DFT results

orthorhombic NbPd5 in Cmmm, No. 65
functional: DFT (r2SCAN)
mean Bader basin volume (Nb): 12.5 Å³
mean Bader basin volume (Pd): 15.8 Å³